First-principles data

PET-OMat-S (machine-learned potential) gives a (110) slab of orthorhombic Fe2PdPt in Pmmm (slab thickness = 4.3 Å) a surface energy of 1.64 J/m^2.